First-principles data

With r2SCAN+rVV10, we obtain for the reaction HfI* + F* + SiI4(g) → HfI2* + SiFI3(g) at the added Hf atom (originally bonded to 6 F) on HfF$_4$(100) with a single HfF$_4$ unit added (1.52 nm² cell) (remark: not checked against measurements) a ΔE$_{uptake}$ of the ligand of -0.17 eV.

With optB88-vdW on rev-vdW-DF2 geometries, we obtain for an ordered monolayer of the thiol C11H24S (R-SH → RS* + ½ H2, R = undecyl) on bare Ir(111) (4.49 molecules per nm², 2 per cell) (remark: not checked against measurements; noisy by about 0.05 eV) a bare-substrate work function of 5.77 eV.

With RPBE ΔSCF on r2SCAN+rVV10 geometries, we obtain for a surface N atom (bonded to 5 Ti, and to Hf of the adsorbate; 0.1 Å above the adsorbate-free surface's top heavy atom) beside the adsorbed product of the step Hf(NMe2)3* → Hf(NMe2)2* + NMe2* (earlier: Hf(NMe2)4 dissociates at its bond to NMe2) on clean (100)-oriented TiN surface (coverage 0.86 per nm²) (remark: its lab check passed, but had no case like this; the program warned about the relaxation's electronic state; the product may have lower forms) an E$_B$(N 1s) (E$_F$ = 0, calibrated to one experimental line) of 397.19 eV and a binding energy offset of the nitrogen 1s photoemission peak from the substrate's own peak of -0.03 eV.

Calculations on the reaction In* + 3 F* + 2 Htfac(g) → In vacancy + InF(tfac)2(g) + 2 HF(g) (tfac = trifluoroacetylacetonate) at a top In atom (originally bonded to 3 O and 3 F) on surface-fluorinated bixbyite In$_2$O$_3$(111) (F coverage: 3.4 atoms/nm²) (1.78 nm² cell) with ωB97M-V//r2SCAN+rVV10 (remark: r2SCAN+rVV10 missed its lab check on which materials etch) yield a total reaction energy per atom removed of 5.28 eV.

With PW6B95-D3(BJ)//ωB97X-D3(BJ), we obtain for an intermediate of the gas-phase protolysis WH2Cp2 + PH3 → WH2(PH2)Cp + CpH (singlet, whose only reacting bonds are the old W-C and the new W-P) (remark: not checked against measurements) a H(298 K) − ΣH(free reactants, 298 K) of 141.6 kJ/mol.

With HSE06+D3(BJ), we obtain for a twofold-coordinated O with a dangling bond (bonded to two Hf) near the a-HfO$_2$/monolayer-MoS$_2$ interface (1.4 Å into the amorphous HfO2 from interface 2, total charge +1, reaction: O-H + H on an anion → bare O + H2) (remark: one path at one site in one model; not checked against measurements) an energy of the initial state relative to the neutral dangling bond alone, H2 in the gas and a hole at the valence edge of monolayer MoS2 of -5.63 eV.

Calculations on fluorine at the coincidence-lattice interface of rhodium (111) with the oxygen-terminated (0001) face of α-quartz SiO$_2$ (most stable site, one solute atom per 0.81 nm², matched at 13:4 surface cells, rotated by 13.9°, SiO2 strained by -1.5% and -1.5%) with DFT-r2SCAN (remark: an idealized interface, with no sites tried inside the SiO2; a lower, rearranged form isn't counted) yield a shortest F-Si distance from the solute of 1.60 Å and a Q$_{Bader}$(F solute) of -0.88 e.

Calculations on a surface C atom (bonded to 3 H, and to C of the adsorbate; 0.1 Å above the adsorbate-free surface's top heavy atom) beside reacted CF3COOH (turned into C3H4F3O2 (with CH3 from the slab, on Si)) on amorphous SiO2 with 2.1 OSiMe3 and 2.1 OH per nm² (coverage 0.69 per nm²) with HSE06 ΔSCF on r2SCAN+rVV10 geometries (remark: its lab check passed, but had no case like this; one small patch, and a learned potential made the glass; the surface is metastable, as it has a lower form; other products may be lower) yield a C 1s core-level binding energy (CLBE, from the surface's pre-adsorption vacuum level, aligned to one measured peak) of 289.95 eV.